Computed values

Q: What does optB88-vdW//r2SCAN+rVV10 give for pentanenitrile adsorbed on bare TiN(100) (1.16 nm² cell) (remark: not checked against measurements)?
A: The molecular adsorption energy, E(surface + molecule) − E(surface) − E(molecule) is -1.05 eV.

Task: estimate the r2SCAN + Landauer transport result for the twin boundary on (314) in C11b WSi2 (remark: this method missed its lab check on pure metals' clean boundaries; may not be converged; sensitive to the cell, as the crystal has few channels).
Answer: resistance–area product (RA) 7.86 fΩ m², average probability of electron reflection 53.9 % and Landauer–Büttiker conductance per unit area 0.06852 ×10¹⁵ S/m²

Task: estimate the one-shot HSE06 on r2SCAN+rVV10 orbitals and geometries result for a free-standing (001) film of 6 cation layers cut from polar orthorhombic (Pca21) HfO2 (polar axis c, 1×2 cell, with 3 × (F⁻ added on the positive face and O replaced by F on the negative face) per 52 Å² cell) (remark: not checked against measurements).
Answer: total energy of the corresponding bulk phase relative to the bulk m-phase (P21/c) 71.9 meV per cation

Task: estimate the ωB97X-D3(BJ) result for SiCl(CH3)3 + SiH2 → CH3Si(CH3)2SiH2Cl (insertion, gas phase).
Answer: r(Si–Cl) of the reacting bond in the first reactant 2.08 Å, MBO(Si–Cl) for the reacting bond in the first reactant 1.09 and Hirshfeld atomic charge on silicon in reactant 1 0.39 e

Q: What does DFT-r2SCAN give for a Ga atom (bonded to 4 O; 2.79 Å from the defect) at an O vacancy (charge 0; the missing O was bonded to 2 In, 1 Ga and 1 Zn; nearest metals In at 1.6 Å, In at 2.0 Å, Zn at 2.5 Å, Ga at 2.8 Å and Zn at 3.6 Å) in In-Ga-Zn oxide (amorphous, 5:1:3 metal atomic ratio) (remark: such values missed their lab check; a learned potential made the glass)?
A: The ⁷¹Ga quadrupole coupling constant (C_Q) is 17.3 MHz and the quadrupolar asymmetry is 0.68.

Task: estimate the ωB97M-V without VV10//ωB97X-D3(BJ) result for gaseous WOBr2 (name: dibromooxotungsten) (remark: a ground state's spin is unsure).
Answer: dipole moment μ 0.82 D

Q: What does HSE06 on r2SCAN+rVV10 geometries give for the 6-cation-layer free-standing (0001) slab of hexagonal wurtzite AlN (P63mc) (3 each of F⁻ and H⁺ adsorbed on the positive and negative surfaces, respectively, per 2×2 cell of 33 Å²) (remark: not checked against measurements)?
A: The surface energy per unit area (mean of both faces, relative to the crystal and free HF at 0 K) is 0.0 J m-2 and the total energy minus the energies of bulk wurtzite (B4, P63mc) and isolated HF at 0 K is -7.2 meV per cation.

Q: What does DFT-HSE06 give for an O vacancy in amorphous InGaZnO4 of low density (5.53 g/cm³) (mean over 3 sites with 2 In + 1 Ga + 1 Zn around the O site) (remark: a learned potential made the glass; not checked against measurements)?
A: The lowest one-hop vacancy diffusion barrier, q = +2 is 0.84 eV.

Task: estimate the r2SCAN+rVV10 result for a freestanding Hf0.5Zr0.5O2 membrane with (001) faces and 8 cation layers, derived from the tetragonal P42/nmc polymorph (indexed on a 3.6 × 3.6 × 5.2 Å cell, Hf and Zr in alternate planes, in-plane lattice relaxed, with areas as cut, bare) (remark: not checked against measurements; the film left that phase as it relaxed, and what it became depends on the search).
Answer: lower principal in-plane strain from the bulk's lattice (positive if tensile) -5.76 %, higher principal in-plane strain from the bulk's lattice (positive if tensile) 7.03 % and energy gained by relaxing the in-plane lattice 95.2 meV per cation

Task: estimate the r2SCAN-D4//PBE0-D3(BJ) result for the gas-phase reaction InMe3(C2H4) → InMe3 + C2H4 (remark: this method missed its lab check; a ligand is only loosely held).
Answer: bond dissociation enthalpy at 298 K 28.8 kJ mol⁻¹

Task: estimate the DFT-HSE06 result for LuAg2 in I4/mmm (r2SCAN structure).
Answer: specific Sharvin conductance, (001) plane 0.431 ×10¹⁵ S/m², specific Sharvin conductance, (100) plane 0.441 ×10¹⁵ S/m², specific Sharvin conductance, (110) plane 0.483 ×10¹⁵ S/m², specific Sharvin conductance, (101) plane 0.455 ×10¹⁵ S/m² and specific Sharvin conductance, (111) plane 0.475 ×10¹⁵ S/m²

Q: What does r2SCAN+rVV10 give for a neutral N atom on Si's site in bare Si(001)-2×1 surface (2.36 nm² simulation cell)?
A: The mean length of the N atom's bonds to the host (in the ninth atomic layer) is 1.84 Å.